the reaction SiH3SiH2* → SiH3* + SiH2* on Mo(110) / RPBE//rev-vdW-DF2 (remark: not checked against measurements) / ΔE of reaction with adsorbates at infinite separation: -1.42 eV